Calculated properties

According to LAK with a full core hole on r²SCAN geometries, the mean spectrum of 64 random O atoms in indium gallium oxide (amorphous, 3 In per 1 Ga) (defect-free, 1 eV broadening, energy scale calibrated to ZnO's measured peak) (remark: not checked against measurements; a learned potential made the glass) has an O K-edge XANES peak height (absolute cross section, peak 1 of 2) of 0.95 Mb and a σ_abs at O K-edge peak 2 of 2 of 0.67 Mb.
According to r²SCAN with half a core hole, an O atom (neighbours Ga at 1.83 Å (which has 4 O), Ga at 1.87 Å (4 O), Ga at 2.04 Å (5 O)) in gallium zinc oxide (amorphous, 2 Ga per 1 Zn) (defect-free, quenched sample 1, 1 eV broadening, energy scale calibrated to ZnO's measured peak) (remark: not checked against measurements; a learned potential made the glass) has an O K-edge XANES peak height (absolute cross section, peak 1 of 2) of 0.84 Mb and a σ_abs at O K-edge peak 2 of 2 of 1.03 Mb.
According to r²SCAN with half a core hole, an O atom (neighbours In at 2.07 Å (which has 5 O), In at 2.10 Å (5 O), In at 2.13 Å (5 O); 2.63 Å from the defect) at an O vacancy (charge 0; the missing O was bonded to 3 In and 1 Zn; nearest metals In at 1.6 Å, In at 2.1 Å, In at 2.4 Å, Zn at 2.7 Å and In at 3.7 Å) in indium zinc oxide (amorphous, 2 In per 1 Zn) (1 eV broadening, energy scale calibrated to ZnO's measured peak) (remark: not checked against measurements; a learned potential made the glass; it may ionize in a larger cell) has an O K-edge XANES peak height (absolute cross section, peak 1 of 6) of 1.01 Mb, a σ_abs at O K-edge peak 2 of 6 of 0.78 Mb, a maximum cross-section of the 3rd of 6 peaks in the O K-edge absorption spectrum of 0.80 Mb, an O K-edge absorption cross section at the 4th of 6 peaks of 0.81 Mb, an O K-edge absorption cross section at the 5th of 6 peaks of 0.40 Mb and an O K-edge absorption cross section at the 6th of 6 peaks of 0.45 Mb.
According to LAK with a full core hole on r²SCAN geometries, an O atom (neighbours Ga at 1.84 Å (which has 4 O), Ga at 1.84 Å (4 O), Ga at 1.89 Å (5 O)) in indium gallium oxide (amorphous, 1 In per 2 Ga) (defect-free, quenched sample 3, 1 eV broadening, energy scale calibrated to ZnO's measured peak) (remark: not checked against measurements; a learned potential made the glass) has an O K-edge XANES peak height (absolute cross section, peak 1 of 2) of 1.30 Mb and a σ_abs at O K-edge peak 2 of 2 of 0.32 Mb.
According to r²SCAN with a full core hole, an O atom (neighbours Ga at 1.82 Å (which has 4 O), In at 2.17 Å (6 O), Ga at 2.23 Å (6 O), In at 2.28 Å (6 O)) in indium gallium oxide (amorphous, 2 In per 1 Ga) (defect-free, quenched sample 5, rearranged to a lower form, 1 eV broadening, energy scale calibrated to ZnO's measured peak) (remark: not checked against measurements; a learned potential made the glass) has an O K-edge XANES peak height (absolute cross section, peak 1 of 3) of 1.25 Mb, a σ_abs at O K-edge peak 2 of 3 of 0.77 Mb and a maximum cross-section of the 3rd of 3 peaks in the O K-edge absorption spectrum of 0.81 Mb.
According to LAK with a full core hole on r²SCAN geometries, an O atom (neighbours Ga at 1.85 Å (which has 4 O), Zn at 2.01 Å (4 O), In at 2.13 Å (6 O), Zn at 2.28 Å (4 O)) in amorphous indium gallium zinc oxide with an atomic ratio of In:Ga:Zn = 1:4:1 (defect-free, quenched sample 1, 1 eV broadening, energy scale calibrated to ZnO's measured peak) (remark: not checked against measurements; a learned potential made the glass) has an O K-edge XANES peak height (absolute cross section, peak 1 of 2) of 1.03 Mb and a σ_abs at O K-edge peak 2 of 2 of 0.53 Mb.
According to LAK with a full core hole on r²SCAN geometries, an O atom (neighbours Ga at 1.85 Å (which has 4 O), Zn at 1.90 Å (4 O), Zn at 1.91 Å (4 O)) in amorphous indium gallium zinc oxide with an atomic ratio of In:Ga:Zn = 1:3:6 (defect-free, quenched sample 6, 1 eV broadening, energy scale calibrated to ZnO's measured peak) (remark: not checked against measurements; a learned potential made the glass) has an O K-edge XANES peak height (absolute cross section, peak 1 of 2) of 1.17 Mb and a σ_abs at O K-edge peak 2 of 2 of 0.39 Mb.
According to LAK with a full core hole on r²SCAN geometries, an O atom (neighbours Ga at 1.88 Å (which has 4 O), Zn at 1.97 Å (4 O), Zn at 2.08 Å (4 O), In at 2.18 Å (6 O)) in amorphous In-Ga-Zn oxide (In:Ga:Zn = 4:2:3) (defect-free, quenched sample 5, 1 eV broadening, energy scale calibrated to ZnO's measured peak) (remark: not checked against measurements; a learned potential made the glass) has an O K-edge XANES peak height (absolute cross section, peak 1 of 3) of 1.06 Mb, a σ_abs at O K-edge peak 2 of 3 of 0.95 Mb and a maximum cross-section of the 3rd of 3 peaks in the O K-edge absorption spectrum of 0.43 Mb.
According to LAK with a full core hole on r²SCAN geometries, an O atom (neighbours Ga at 1.86 Å (which has 4 O), Zn at 1.96 Å (5 O), In at 2.22 Å (6 O), In at 2.30 Å (5 O); 1.55 Å from the defect) at an O vacancy (charge +2; the missing O was bonded to 3 In and 1 Zn; nearest metals In at 1.8 Å, Zn at 2.2 Å, In at 2.4 Å, In at 2.6 Å and Zn at 3.3 Å) in a-InGaZnO4 obtained at a quenching rate of 270 K ps⁻¹ (1 eV broadening, energy scale calibrated to ZnO's measured peak) (remark: not checked against measurements; a learned potential made the glass; includes a lasting rearrangement of the glass) has an O K-edge XANES peak height (absolute cross section, peak 1 of 2) of 1.21 Mb and a σ_abs at O K-edge peak 2 of 2 of 0.48 Mb.
According to r²SCAN with half a core hole, an O atom (neighbours Zn at 1.94 Å (which has 4 O), Zn at 1.96 Å (4 O), Zn at 2.01 Å (4 O), Zn at 2.01 Å (3 O); 2.4 Å from the defect) at an O vacancy (charge 0; the missing O was bonded to 2 In and 1 Zn; nearest metals Zn at 1.2 Å, In at 1.9 Å, In at 2.1 Å, Zn at 3.2 Å and Zn at 3.4 Å) in indium zinc oxide (amorphous, 1 In per 3 Zn) (1 eV broadening, energy scale calibrated to ZnO's measured peak) (remark: not checked against measurements; a learned potential made the glass) has an O K-edge XANES peak height (absolute cross section, peak 1 of 4) of 1.25 Mb, a σ_abs at O K-edge peak 2 of 4 of 0.82 Mb, a maximum cross-section of the 3rd of 4 peaks in the O K-edge absorption spectrum of 0.68 Mb and an O K-edge absorption cross section at the 4th of 4 peaks of 0.55 Mb.
According to LAK with a full core hole on r²SCAN geometries, an O atom (neighbours Zn at 2.10 Å (which has 5 O), In at 2.19 Å (5 O), In at 2.21 Å (5 O), In at 2.48 Å (6 O), In at 2.53 Å (6 O)) in amorphous In-Ga-Zn oxide (In:Ga:Zn = 2:1:3) (defect-free, quenched sample 7, 1 eV broadening, energy scale calibrated to ZnO's measured peak) (remark: not checked against measurements; a learned potential made the glass) has a height of the only peak in the O K-edge absorption cross-section of 1.13 Mb.
According to r²SCAN with a full core hole, an O atom (of a hydroxyl; neighbours Ga at 1.84 Å (which has 4 O), Zn at 2.03 Å (4 O); H at 0.987 Å; 0.99 Å from the defect) at interstitial H (charge +1; as a hydroxyl; nearest metals Zn at 2.3 Å, Zn at 2.4 Å, Zn at 2.4 Å, Ga at 2.6 Å and Zn at 3.1 Å) in gallium zinc oxide (amorphous, 1 Ga per 5 Zn) (1 eV broadening, energy scale calibrated to ZnO's measured peak) (remark: not checked against measurements; a learned potential made the glass; includes a lasting rearrangement of the glass) has a height of the only peak in the O K-edge absorption cross-section of 1.41 Mb.
At the r²SCAN with a full core hole level, an O atom (neighbours In at 2.10 Å (which has 6 O), In at 2.13 Å (6 O), In at 2.18 Å (5 O), In at 2.39 Å (4 O); 3.07 Å from the defect) at an O vacancy (charge 0; the missing O was bonded to 4 In; nearest metals In at 1.9 Å, In at 2.2 Å, In at 2.3 Å, In at 2.7 Å and In at 3.9 Å) in amorphous indium gallium zinc oxide with an atomic ratio of In:Ga:Zn = 4:1:1 (1 eV broadening, energy scale calibrated to ZnO's measured peak) (remark: not checked against measurements; a learned potential made the glass) shows an O K-edge XANES peak height (absolute cross section, peak 1 of 2) of 0.54 Mb and a σ_abs at O K-edge peak 2 of 2 of 1.10 Mb.
According to r²SCAN with half a core hole, an O atom (neighbours Ga at 1.84 Å (which has 4 O), Ga at 1.88 Å (4 O), Zn at 1.95 Å (4 O)) in gallium zinc oxide (amorphous, 1 Ga per 2 Zn) (defect-free, quenched sample 4, 1 eV broadening, energy scale calibrated to ZnO's measured peak) (remark: not checked against measurements; a learned potential made the glass) has a height of the only peak in the O K-edge absorption cross-section of 1.41 Mb.
At the r²SCAN with a full core hole level, an O atom (neighbours Zn at 2.04 Å (which has 4 O), In at 2.12 Å (5 O), In at 2.16 Å (6 O), In at 2.25 Å (6 O)) in indium zinc oxide (amorphous, 1 In per 2 Zn) (defect-free, quenched sample 1, 1 eV broadening, energy scale calibrated to ZnO's measured peak) (remark: not checked against measurements; a learned potential made the glass) shows an O K-edge XANES peak height (absolute cross section, peak 1 of 2) of 0.94 Mb and a σ_abs at O K-edge peak 2 of 2 of 1.01 Mb.
At the LAK with a full core hole on r²SCAN geometries level, an O atom (neighbours Ga at 1.91 Å (which has 5 O), In at 2.04 Å (5 O), In at 2.13 Å (6 O)) in indium gallium oxide (amorphous, 1 In per 1 Ga) (defect-free, quenched sample 6, 1 eV broadening, energy scale calibrated to ZnO's measured peak) (remark: not checked against measurements; a learned potential made the glass) shows an O K-edge XANES peak height (absolute cross section, peak 1 of 3) of 0.73 Mb, a σ_abs at O K-edge peak 2 of 3 of 0.93 Mb and a maximum cross-section of the 3rd of 3 peaks in the O K-edge absorption spectrum of 0.35 Mb.
According to r²SCAN with a full core hole, an O atom (neighbours Zn at 2.02 Å (which has 4 O), Zn at 2.04 Å (5 O), Zn at 2.05 Å (4 O), In at 2.20 Å (6 O), Zn at 2.28 Å (5 O)) in amorphous In-Zn oxide (In:Zn = 1:5) (defect-free, quenched sample 5, 1 eV broadening, energy scale calibrated to ZnO's measured peak) (remark: not checked against measurements; a learned potential made the glass) has an O K-edge XANES peak height (absolute cross section, peak 1 of 2) of 1.06 Mb and a σ_abs at O K-edge peak 2 of 2 of 1.18 Mb.
According to r²SCAN with half a core hole, an O atom (neighbours Ga at 1.89 Å (which has 4 O), Ga at 1.89 Å (4 O), Zn at 2.09 Å (5 O), Zn at 2.16 Å (4 O)) in gallium zinc oxide (amorphous, 1 Ga per 1 Zn) (defect-free, quenched sample 5, 1 eV broadening, energy scale calibrated to ZnO's measured peak) (remark: not checked against measurements; a learned potential made the glass) has an O K-edge XANES peak height (absolute cross section, peak 1 of 2) of 1.48 Mb and a σ_abs at O K-edge peak 2 of 2 of 0.59 Mb.
According to LAK with a full core hole on r²SCAN geometries, an O atom (neighbours Ga at 1.82 Å (which has 4 O), In at 2.11 Å (6 O), In at 2.22 Å (6 O)) in amorphous indium gallium zinc oxide with an atomic ratio of In:Ga:Zn = 3:2:1 (defect-free, quenched sample 7, 1 eV broadening, energy scale calibrated to ZnO's measured peak) (remark: not checked against measurements; a learned potential made the glass) has an O K-edge XANES peak height (absolute cross section, peak 1 of 3) of 1.05 Mb, a σ_abs at O K-edge peak 2 of 3 of 0.77 Mb and a maximum cross-section of the 3rd of 3 peaks in the O K-edge absorption spectrum of 0.38 Mb.
At the LAK with a full core hole on r²SCAN geometries level, an O atom (neighbours In at 2.19 Å (which has 5 O), In at 2.22 Å (5 O), In at 2.23 Å (5 O), In at 2.44 Å (6 O)) in indium zinc oxide (amorphous, 5 In per 1 Zn) (defect-free, quenched sample 4, 1 eV broadening, energy scale calibrated to ZnO's measured peak) (remark: not checked against measurements; a learned potential made the glass) shows a height of the only peak in the O K-edge absorption cross-section of 1.30 Mb.
At the r²SCAN with half a core hole level, an O atom (neighbours Ga at 1.86 Å (which has 4 O), Zn at 1.95 Å (4 O), Zn at 1.95 Å (4 O)) in amorphous indium gallium zinc oxide with an atomic ratio of In:Ga:Zn = 1:1:4 (defect-free, quenched sample 5, 1 eV broadening, energy scale calibrated to ZnO's measured peak) (remark: not checked against measurements; a learned potential made the glass) shows an O K-edge XANES peak height (absolute cross section, peak 1 of 2) of 1.01 Mb and a σ_abs at O K-edge peak 2 of 2 of 1.37 Mb.
According to LAK with a full core hole on r²SCAN geometries, an O atom (neighbours Ga at 1.86 Å (which has 4 O), In at 2.12 Å (6 O), In at 2.30 Å (6 O), Zn at 2.39 Å (5 O)) in amorphous indium gallium zinc oxide with an atomic ratio of In:Ga:Zn = 2:3:1 (defect-free, quenched sample 4, 1 eV broadening, energy scale calibrated to ZnO's measured peak) (remark: not checked against measurements; a learned potential made the glass) has an O K-edge XANES peak height (absolute cross section, peak 1 of 4) of 0.87 Mb, a σ_abs at O K-edge peak 2 of 4 of 0.88 Mb, a maximum cross-section of the 3rd of 4 peaks in the O K-edge absorption spectrum of 0.91 Mb and an O K-edge absorption cross section at the 4th of 4 peaks of 0.35 Mb.
According to LAK with a full core hole on r²SCAN geometries, an O atom (neighbours Ga at 1.94 Å (which has 5 O), In at 2.06 Å (5 O), In at 2.11 Å (6 O)) in amorphous indium gallium zinc oxide with an atomic ratio of In:Ga:Zn = 10:1:1 (defect-free, quenched sample 4, rearranged to a lower form, 1 eV broadening, energy scale calibrated to ZnO's measured peak) (remark: not checked against measurements; a learned potential made the glass) has an O K-edge XANES peak height (absolute cross section, peak 1 of 2) of 1.00 Mb and a σ_abs at O K-edge peak 2 of 2 of 0.67 Mb.
At the LAK with a full core hole on r²SCAN geometries level, an O atom (neighbours Zn at 1.84 Å (which has 4 O), Ga at 1.87 Å (4 O), In at 2.16 Å (6 O); 2.16 Å from the defect) at an O vacancy (charge +2; the missing O was bonded to 1 In, 1 Ga and 1 Zn; nearest metals In at 2.1 Å, Ga at 2.1 Å, Zn at 2.4 Å, In at 3.2 Å and Ga at 3.3 Å) in amorphous indium gallium zinc oxide with an atomic ratio of In:Ga:Zn = 3:1:1 (1 eV broadening, energy scale calibrated to ZnO's measured peak) (remark: not checked against measurements; a learned potential made the glass) shows an O K-edge XANES peak height (absolute cross section, peak 1 of 3) of 1.01 Mb, a σ_abs at O K-edge peak 2 of 3 of 0.73 Mb and a maximum cross-section of the 3rd of 3 peaks in the O K-edge absorption spectrum of 0.56 Mb.